First-principles data

crystal; case; theory; remark; result
(0001) surface of wurtzite CoO bearing 5.7 bridging OH groups per square nanometre, representing cobalt native oxide; "bis(ethylcyclopentadienyl)ruthenium adsorbed on a full inhibitor layer of acetic acid (bound by AcOH + OH* → C2H3O2* + H2O; 5.7 per nm²), cell footprint 1.40 nm², gas pressure set to 10 Pa"; transition-state theory on optB88-vdW//r2SCAN+rVV10; "not checked against measurements; this method nearly closes the oxide's gap; with estimated vibrations"; log10 of the equilibrium site occupancy (fraction of sites) by the intact molecule at 250 °C, neglecting reactions -7.2
a-SiO2 with a surface OH coverage of 4.1 per nm²; MoOCl4 adsorbed, cell footprint 1.45 nm², gas pressure set to 10 Pa; transition-state theory on HSE06-D3(BJ)//r2SCAN+rVV10; "not checked against measurements; one patch of a glass that a learned potential made; the slab has a lower form"; log10 of the equilibrium site occupancy (fraction of sites) by the intact molecule at 250 °C, neglecting reactions -4.9
TiN (100), bare; "MoCl5 adsorbed on a full inhibitor layer of 1,3-dimethylimidazol-2-ylidene (bound by IMe → C5H7N2* + ½ H2; 3.4 per nm²), cell footprint 1.78 nm², gas pressure set to 10 Pa"; transition-state theory on optB88-vdW//r2SCAN+rVV10; "not checked against measurements; with estimated vibrations"; log10 of the equilibrium site occupancy (fraction of sites) by the intact molecule at 400 °C, neglecting reactions 0.0
bare W(110); "MoCl5 adsorbed on a full inhibitor layer of pentanenitrile (bound by BuCN → C5H8N* + ½ H2; 2.7 per nm²), less one molecule per cell,, 1.48 nm² cell, gas at 10 Pa"; transition-state theory on r2SCAN+rVV10; "not checked against measurements; with estimated vibrations"; log10 of the equilibrium site occupancy (fraction of sites) by the intact molecule at 400 °C, neglecting reactions 0.0
a-TiO2 with a surface OH coverage of 4.1 per nm²; "HfCl4 adsorbed on a full inhibitor layer of trimethoxy(propyl)silane (bound by Si(nPr)(OMe)3 + H* → SiC5H13O2* + CH4O; 2.0 per nm²), less one molecule per cell,, cell footprint 1.46 nm², gas pressure set to 10 Pa"; transition-state theory on ωB97M-V//r2SCAN+rVV10; "not checked against measurements; one patch of a glass that a learned potential made; with estimated vibrations"; log10 of the equilibrium site occupancy (fraction of sites) by the intact molecule at 250 °C, neglecting reactions 0.0
amorphous Si3N4 film surface with NH2 and NH site densities of 4.3 and 4.3 nm⁻², respectively; "tricarbonyl(trimethylenemethane)ruthenium adsorbed on a full inhibitor layer of 2,2,6,6-tetramethyl-3,5-heptanedione (enol) (bound by Hthd + NH2* → C11H19O2* + NH3; 1.7 per nm²), cell footprint 1.16 nm², gas pressure set to 10 Pa"; transition-state theory on rev-vdW-DF2//r2SCAN+rVV10; "not checked against measurements; one patch of a glass that a learned potential made; the slab has a lower form; with estimated vibrations"; log10 of the equilibrium site occupancy (fraction of sites) by the intact molecule at 250 °C, neglecting reactions -10.1
a-HfO2 with a surface OH coverage of 6.7 per nm²; "tetrakis(tert-butoxo)hafnium adsorbed on a full inhibitor layer of acetylacetone (enol) (bound by Hacac + OH* → C5H7O2* + H2O; 3.3 per nm²), less one molecule per cell,, cell footprint 1.19 nm², gas pressure set to 10 Pa"; transition-state theory on rev-vdW-DF2//r2SCAN+rVV10; "not checked against measurements; crowded by its periodic images; one patch of a glass that a learned potential made; with estimated vibrations"; log10 of the equilibrium site occupancy (fraction of sites) by the intact molecule at 250 °C, neglecting reactions -10.6
a-Al2O3 with a surface OH coverage of 7.2 per nm²; "tetrakis(dimethylamido)molybdenum adsorbed on a full inhibitor layer of bis(dimethylamino)dimethylsilane (bound by SiMe2(NMe2)2 + H* → SiC4H12N* + C2H7N; 1.8 per nm²), cell footprint 1.11 nm², gas pressure set to 10 Pa"; transition-state theory on r2SCAN+rVV10; "not checked against measurements; one patch of a glass that a learned potential made; the slab has a lower form; with estimated vibrations"; log10 of the equilibrium site occupancy (fraction of sites) by the intact molecule at 250 °C, neglecting reactions -9.7
clean (111) facet of Pt; "tricarbonyl(trimethylenemethane)ruthenium adsorbed on a full inhibitor layer of bis(dimethylamino)dimethylsilane (bound by SiMe2(NMe2)2 → SiC6H17N2* + ½ H2; 1.2 per nm²), cell footprint 1.67 nm², gas pressure set to 10 Pa"; transition-state theory on r2SCAN+rVV10; "not checked against measurements; with estimated vibrations"; log10 of the equilibrium site occupancy (fraction of sites) by the intact molecule at 250 °C, neglecting reactions 0.0
bare Mo(110); "Mo(CO)6 adsorbed on a full inhibitor layer of CF3COOH (bound by CF3COOH → C2OF3* + O* + ½ H2; 3.9 per nm²), less one molecule per cell,, 1.54 nm² cell, gas at 10 Pa"; transition-state theory on optB88-vdW//r2SCAN+rVV10; "not checked against measurements; with estimated vibrations"; log10 of the equilibrium site occupancy (fraction of sites) by the intact molecule at 250 °C, neglecting reactions -4.9
clean (0001) facet of Ru; "HfI4 adsorbed on a full inhibitor layer of trimethoxy(propyl)silane (bound by Si(nPr)(OMe)3 → SiC6H15O3* + ½ H2; 1.9 per nm²), less one molecule per cell,, cell footprint 1.57 nm², gas pressure set to 10 Pa"; transition-state theory on rev-vdW-DF2//r2SCAN+rVV10; "not checked against measurements; with estimated vibrations"; log10 of the equilibrium site occupancy (fraction of sites) by the intact molecule at 250 °C, neglecting reactions 0.0
clean (111) facet of Cu; "bis(cyclopentadienyl)ruthenium adsorbed on a full inhibitor layer of acetic acid (bound by AcOH → C2H3O2* + ½ H2; 6.7 per nm²), cell footprint 1.48 nm², gas pressure set to 10 Pa"; transition-state theory on r2SCAN+rVV10; "not checked against measurements; with estimated vibrations"; log10 of the equilibrium site occupancy (fraction of sites) by the intact molecule at 250 °C, neglecting reactions -8.9
Cu2O(100) with a bridging OH density of 5.6 nm⁻², as a model of the native oxide on Cu; MoOF4 adsorbed, cell footprint 1.43 nm², gas pressure set to 10 Pa; transition-state theory on HSE06-D3(BJ)//r2SCAN+rVV10; "not checked against measurements; an electron probably moves on adsorption"; log10 of the equilibrium site occupancy (fraction of sites) by the intact molecule at 250 °C, neglecting reactions -0.1